DFT results

| formula | symmetry | system | theory | result |
|---|---|---|---|---|
| scheelite HfGeO4 | - | point defect Ru_i | the study of a defect (r2SCAN, against HSE06's band edges) | ΔEf of the defect at midgap under optimal growth conditions for its formation 5.38 eV; mid-gap formation enthalpy ΔHf of the Ru interstitial (Δμ_Ru = 0 relative to the element) 5.38 eV |
| Ag3Al5S9 | P1 | P on S's site | the study of a defect (r2SCAN, against HSE06's band edges, with one trapped carrier's self-interaction removed) | ΔEf of the defect at midgap under optimal growth conditions for its formation -0.39 eV |
| Ta2Cs3As4O12Cl | P21/m | point defect Ge_As | the study of a defect (r2SCAN, against HSE06's band edges) | ΔEf of the defect at midgap under optimal growth conditions for its formation 1.34 eV |
| ZnCuNaSiS4 | I-4 | point defect Ni_Cu | the study of a defect (r2SCAN, against HSE06's band edges) | ΔEf of the defect at midgap under optimal growth conditions for its formation 0.52 eV |